Computed values

Ge9C (R3m), on the lattice of Si9C by HSE06 => DOS near E$_F$ (about ±0.2 eV) 0.042 states/eV per atom
HfCu$_2$MgTe$_4$ (I-42m, tetragonal) by GW (G0W0 from r2SCAN) => calculated bandgap 1.62 eV
GaN (P42/mnm), at 12 GPa by r²SCAN => a 5.350 angstrom, unit-cell edge length c 3.151 angstrom, ρ$_{calc}$ 6.165 g/cm^3, mean nearest-neighbour (NN) spacing 1.882 angstrom, min. Ga–1NN distance 1.882 angstrom, maximum distance from Ga to its first-shell neighbors 1.947 angstrom [experimental value: GaN (P63mc) at ambient pressure: density 6.1 g/cm³ (298 K)]
IrSi2 (Cmce) by r²SCAN => formation energy from the elements -0.51 eV atom⁻¹
SnMg$_7$ (P-6m2, hexagonal) by r²SCAN => ρ$_{calc}$ 2.655 g/cm^3, mean nearest-neighbour (NN) spacing 3.134 angstrom, ⟨d$_{NN}$⟩ (Sn site, 12-fold coordination) 3.177 angstrom
ZnIr$_2$V (P4/mmm, tetragonal), biaxial ε$_∥$ = +2%, (001) plane by PBEsol => DOS near E$_F$ (about ±0.2 eV) 0.771 states/eV per atom, average electron speed at the Fermi level 4.763 10⁵ m/s, average in-plane stress (tensile positive) 5.155 GPa
ZnGe (Cmc2$_1$, orthorhombic) by LDA => formation energy from the elements 0.24 eV atom⁻¹
AlCu$_2$Mg (C2/m, monoclinic) by PBEsol => average volume per atom 13.7 Å³/atom
zinc-blende indium monophosphide, +1.8% shear, axes [001] and [110] by MACE-MPA-0 (machine-learned potential) => frequency of the lowest Γ-point optical mode (negative values denote imaginary frequencies) 279.9 1/cm
Ag3Si2 (R-3m) by HSE06 (remark: without LO-TO splitting) => highest optical phonon frequency at Γ 261 1/cm
IrTa$_3$ (Pm-3n, cubic) by r²SCAN => DOS near E$_F$ (about ±0.2 eV) 0.354 states/eV per atom
BaMgNa2V2O8 (P-3) by r²SCAN => average volume per atom 13.3 Å³/atom